First-principles data

tetragonal zirconium bismuth oxide (Zr2BiO2) [I4/mmm, No. 139], neutral Zr-on-Bi antisite (ZrBi), 25-atom cell by rSCAN -> density of states within about 0.4 eV of the Fermi level 0.418 states/eV per atom